Computed values

formula	space group	case	functional	remark	result
one additional Ar atom incorporated in an amorphous Ru₅₀Ta₅₀ matrix	-	in one cell, at the highest saddle of the easiest endless path, with nearby atoms Ru 2.32, Ta 2.34, Ru 2.39, Ta 2.70 Å away, without zero-point energy	PBEsol on rescaled r2SCAN geometries	not checked against measurements; for H in metallic glasses such barriers are mostly above the measured ones; a learned potential made the glass	Q_perm per atom, from Ar gas 8.51 eV
hydroxylated monoclinic HfO₂(1̄11) surface carrying 2.3 terminal and 2.3 bridging OH per nm², modified by 6.1 added HCl per nm²	-	recoil ejection of HCl from the surface, HCl with no covalent bonds to the surface and its Cl outermost, kicked as a whole along the outward normal with 0.3374 eV, 1.31 nm² cell, 0 K, single trajectory	r2SCAN molecular dynamics	-	HCl displacement along the outward normal at t = 40.3 fs 0.52 angstrom; HCl displacement along the outward normal at t = 85.3 fs 1 angstrom; HCl displacement along the outward normal at t = 142.3 fs 1.51 angstrom
Ti₂N	P4₂/mnm, tetragonal	Arᵢ diffusion, highest saddle point on the [001] migration path, Ar adjacent to 8 Ti and 4 N	r²SCAN	-	QTAIM atomic charge q(Ar) -0.39 e; volume of the Ar atom's Bader basin 14.3 Å3
zinc-blende ZnSe	F4̄3m, cubic	defect pair of an Al-for-Zn substitution and a Li-for-Zn substitution (AlZn–LiZn), charge state 0	r²SCAN	-	Bader charge of one Se atom 1.4 Å from the defect center -1.16 e; Se Bader charge (mean of 2 atoms, 3.1 Å from defect centre) -1.05 e; Se Bader charge (mean of 2 atoms, 3.2 Å from defect centre) -0.89 e; Zn Bader charge (mean of 4 atoms, 3.5 Å from defect centre) 0.80 e; Bader charge on a single Se atom at 4.2 Å from the defect centre, the lower of 2 distinct values there -1.05 e; Bader charge of one Se atom 4.2 Å from the defect center (higher value of the 2 types at that distance) -0.90 e
CdTe	F4̄3m, cubic	sheared along [001] on (110), cell otherwise free to relax	r²SCAN	-	min. Cd-Te distance at max. stress (neighbors defined at zero strain) 2.84 angstrom; length of the longest original Cd–Te bond at the stress maximum 2.92 angstrom
α-cristobalite SiO2(101) with 4.9 single silanols per nm²	-	reaction Ga-O-H* + TiCl4 → Ga-O-TiCl3* + HCl (next cycle's ligand exchange; following O-H* + GaMe3 → O-GaMe2* + CH4 and then O-GaMe2* + H2O → O-GaMe(OH)* + CH4 and then O-GaMe(OH)* + H2O → O-Ga(OH)2* + CH4; the grafted Ga is bonded to one O and one OH of the surface), 1.63 nm² cell	transition-state theory on rev-vdW-DF2//r2SCAN+rVV10	r2SCAN+rVV10 missed its lab check on barriers; the starting surface has a lower form	log10(r/s⁻¹) per free site from the gas at 1 Torr and 300 °C 4.0; log10(r/s⁻¹) per free site from the gas at 1 Torr and 400 °C 3.5; decadic logarithm of the unimolecular rate constant (s⁻¹) for reaction of the adsorbed complex at 100 °C 6.6; decadic logarithm of the unimolecular rate constant (s⁻¹) for reaction of the adsorbed complex at 200 °C 8.1; decadic logarithm of the unimolecular rate constant (s⁻¹) for reaction of the adsorbed complex at 300 °C 9.0; decadic logarithm of the unimolecular rate constant (s⁻¹) for reaction of the adsorbed complex at 400 °C 9.7
dangling bond of Si3≡Si• type near the Si(001)/Al₂O₃ interface	-	0.5 Å into the Si from interface 2, the lower (001) face of Si against Al2O3, total charge 0, reaction: Si-H + H′2 → Si-H′ + HH′	r2SCAN + transition-state theory with a kT/h prefactor	one path at one site in one model; the same calculation in HSE06 missed its lab check	common logarithm of the forward rate coefficient in s⁻¹, with zero-point correction, at 125 °C -19.0; common logarithm of the forward rate coefficient in s⁻¹, with zero-point correction, at 400 °C -5.7; log10(k_rev/s⁻¹) with zero-point energy correction at 125 °C -17.6; log10(k_rev/s⁻¹) with zero-point energy correction at 400 °C -4.9
MoP	P6̄m2, hexagonal	Fe-for-Mo substitution (FeMo), chemical potentials bounded by the elemental phases or spontaneous vacancy formation, competing compounds not considered	RPBE on r2SCAN geometries	not checked against measurements	solution energy of Fe under Mo-rich conditions, relative to bulk Fe 1.13 eV; solution energy of Fe under P-rich conditions, relative to bulk Fe -0.13 eV
ordered Hf₀.₅Zr₀.₅O₂	Pc, monoclinic	defect pair of an Al-for-Hf substitution and a W-for-Hf substitution (AlHf–WHf), polar orthorhombic phase, Hf and Zr in alternate (001) planes, charge -1, spin 1, about C1 symmetry, nucleus: O with 1 W at 2.09 Å, 2 Zr at 2.14 to 2.29 Å and 1 Hf at 2.25 Å, 2.09 Å from the atom with the most spin	r2SCAN on HSE06 geometries	the sign means little, as η is near 1	¹⁷O quadrupolar coupling constant CQ 1.51 MHz
[TeO(C₃H₃O₄)₂(OH)₃]− in water	-	octahedral, singlet, ligand bound by 2 carboxyl O, protonated at carboxyl O ×2; ligand, in any protonation state: malonate	B3LYP-D4/C-PCM with no outer waters	-	harmonic wavenumber of the highest-frequency mode 3734 cm⁻¹
the reaction SiI3CH3* → SiI2CH3* + I* on Mo/Si-terminated tetragonal MoSi2(110)	-	-	rev-vdW-DF2	this method missed its lab check; the saddle has no imaginary mode on a rigid slab; the barrier may be too low, as DFT didn't follow the whole path; an earlier saddle may be higher	ETS − EIS, with the adsorbed reactant as initial state 0.27 eV; Ea,app (from the gas-phase reactant) -2.65 eV
orthorhombic antipolar ZrO₂ (space group No. 61, Pbca) containing gadolinium on 12.5% of its cation sites and charge-balancing oxygen vacancies on 3.12% of its O sites	-	Zr₂₈Gd₄O₆₂ SQS supercell, one configuration, matched to the polar phase's (111) plane at -2% biaxial strain, own lowest-energy orientation	LDA	not checked against measurements	smallest pseudocubic lattice constant 5.050 angstrom; intermediate-length cell edge in the pseudocubic setting 5.079 angstrom; longest pseudocubic lattice constant 5.150 angstrom
AlN (0001) face covered with adsorbed hydrogen	-	reaction AlCH3(g) + H* → AlH(CH3)* (insertion in a surface bond) at a surface Al atom, H on 3 of every 4 surface atoms, 1.00 nm² slab cell	transition-state theory on HSE06-D3(BJ)//r2SCAN+rVV10	not checked against measurements	log k (base 10, s⁻¹) referenced to the adsorbed state, T = 1100 °C 7.9; log k (base 10, s⁻¹) referenced to the adsorbed state, T = 1350 °C 8.7; log k (base 10, s⁻¹) referenced to the adsorbed state, T = 1600 °C 9.3
non-crystalline In-Ga oxide of metal composition In:Ga = 1:2	-	O atom (bonded to 1 In and 2 Ga; 3.18 Å from the defect) at an O vacancy (charge 0; the missing O was bonded to 2 In and 1 Ga; nearest metals Ga at 1.4 Å, In at 2.1 Å, In at 2.5 Å, Ga at 2.9 Å and Ga at 3.3 Å)	LAK on r2SCAN geometries	such values missed their lab check; a learned potential made the glass; the sign means little, as η is near 1	¹⁷O quadrupole coupling C_Q (eQV_zz/h) -4.31 MHz
Ni₂Si	Pnma, orthorhombic	Cr interstitial (Crᵢ)	PBEsol on r2SCAN geometries	not checked against measurements; it pushes an atom of Ni off its site	heat of solution of Cr from bulk chromium 3.98 eV
β-Si3N4(0001) with 6.0 NH2 and 6.0 NH per nm²	-	band of the bend of CH bonded to two C (the 3rd highest in wavenumber of 9 such; 2 modes per cell) at the reacting site after the step N-H* + SiPh(OMe)3 → N-SiPh(OMe)2* + MeOH, 1.5 nm² cell	PBEsol	such values missed their lab check in r2SCAN+rVV10; the product may have lower forms	harmonic freq. (intensity-weighted avg.) 1161 cm⁻¹
PbZr₀.₅Ti₀.₅O₃(001) slab in the tetragonal P4mm phase between two O-terminated IrO₂(101) contacts held at equal potential	-	11 cation planes thick, ending in (Zr,Ti)O2, ordered alloy, rutile IrO2 strained to fit the film, abrupt single-domain model	r2SCAN+rVV10	not checked against measurements; the electrode is strained by up to 5.9%; an electrode reconstructed	thickness-direction zero-field polarization of the structure midway through the film 60.9 μC/cm2; electric flux density D at mid-thickness of the film 57.9 μC/cm2; out-of-plane strain ε33 at the film's midplane (reference: bulk at the same in-plane lattice) -2.1 %
polar orthorhombic (Pca21) Hf0.5Zr0.5O2	-	(011) film at +2% biaxial strain, one quasi-random Hf16Zr16O64 cell, uniform polarization reversal through the tetragonal structure	r2SCAN+rVV10	the tetragonal structure is distorted	mean anion displacement relative to the cations 0.534 angstrom; effective charge per anion over the polarization reversal path -1.93 e
bare cubic TaN(100), distorted	-	surface N atom (bonded to 5 Ta, and to In of the adsorbate; 0.6 Å below the adsorbate-free surface's top heavy atom) beside intact adsorbed InMe3, coverage 0.65 per nm²	r2SCAN+rVV10	the thin slab distorts; the surface is metastable, as it has a lower form; at best metastable, as a reacted form is lower	shortest N–Ta bond 2.19 angstrom; longest N–Ta bond 2.38 angstrom; N(surface)-In(adsorbate) bond distance 2.27 angstrom
Ta substituting for Al at the (112)[1-10] symmetric tilt grain boundary in θ-CuAl2	-	one solute atom per 0.83 nm²	RPBE	not checked against measurements; the fracture surfaces are metastable	change in ideal work of separation per segregant atom, Rice-Wang thermodynamic model, segregant at its most favourable site on either fracture surface (negative if embrittling) 0.25 eV
an O vacancy near the interface of Al2O3 on In-terminated InP(001)	-	5.8 Å into the amorphous Al2O3 from interface 1, the upper cation-terminated (001) face of InP against Al2O3, total charge +1, reaction: H in the O vacancy → the vacancy + H on a nearby anion	HSE06	one path at one site in one model; not checked against measurements	Ea (forward) 2.28 eV
Si(110) with adsorbed H covering the rest of the surface	-	band of the Ge-Si stretch of SiH2 bonded to Cl and Ge (one mode per cell) at the reacting site after the step SiH2Cl2(g) → SiH2Cl* + Cl* (at two bonded surface atoms (bare Ge and bare Ge)), 1.3 nm² supercell	r2SCAN+rVV10	not checked against measurements; the product may have lower forms; less sure, as it couples to atoms that were held	infrared intensity per cell for polarization perpendicular to the surface 0.0 km/mol
adsorbed Ta monomer at a type-B step (triangular microfacet) on Os(0001)	-	-	r2SCAN+rVV10	-	d(Os)_min at the bottom of the step 2.47 angstrom; AIM atomic charge at the step's foot 1.10 e; size of the Hirshfeld local spin moment at the step foot 0.00 μB
a-InGaZnO (In:Ga:Zn = 1:4:1)	-	O atom (bonded to 1 In and 2 Ga; 2.59 Å from the defect) at an O vacancy holding one H (charge -1; as H on metal; the missing O was bonded to 1 In and 3 Ga; nearest metals Ga at 1.8 Å, Ga at 2.0 Å, In at 2.5 Å, Ga at 2.5 Å and Ga at 3.1 Å)	r²SCAN	such values missed their lab check; a learned potential made the glass; metals trap two of the electrons, and in HSE06 such forms are almost never as stable as charge +1	¹⁷O quadrupole coupling C_Q (eQV_zz/h) 5.57 MHz; quadrupolar asymmetry parameter ηQ 0.54